{"compound": "unmodified cobalt (0001)", "system": "ordered monolayer of the amine C4H11N (R-NH2 → RNH2*, R = butyl), coverage 4.76 molecules nm⁻², 1 per surface cell", "method": "r2SCAN+rVV10 on rev-vdW-DF2 geometries", "remark": "not checked against measurements; uncertain by about 0.2 μB", "ΔM_spin of the FM slab upon adsorption [μB per molecule]": 0.0}